## M'-type TaYO4, rhodium dopant on an yttrium site (Rh_Y), site fraction 1/4
HSE06 results
substitution energy E_sub: 8.66 eV

## Al2Cu3CoTi2 [Pm], mercury dopant on an aluminum site (Hg_Al) (5-fold site), site fraction 1/8
HSE06 results
remark: doubtful: the cell isn't fully relaxed
substitution energy E_sub: 1.18 eV

## α-CdP2, thallium dopant on a cadmium site (Tl_Cd), site fraction 1/8
PBEsol results
substitution energy E_sub: 1.28 eV

## La4Ge2As [I-42d], silicon dopant on an arsenic site (Si_As), site fraction 1/4
PBEsol results
substitution energy E_sub: 1.62 eV

## YAsTe [Pnma], antimony dopant on a tellurium site (Sb_Te), site fraction 1/8
PET-OMAD-S+D3(BJ) (machine-learned potential) results
substitution energy E_sub: 1.39 eV

## SnTi3 [Pm-3m], gold dopant on a tin site (Au_Sn), site fraction 1/8
HSE06 results
substitution energy E_sub: 0.38 eV

## Rb2ZrCl2I4 [C2/m], Nb substituting for Zr, 1 in 4
r2SCAN+D3(BJ) results
remark: doubtful: it includes the strain energy of another functional's geometry
substitution energy E_sub: 2.82 eV

## GaPtHf [P-62c], tin dopant on a gallium site (Sn_Ga), site fraction 1/12
SevenNet-l3i5 (machine-learned potential) results
substitution energy E_sub: 0.40 eV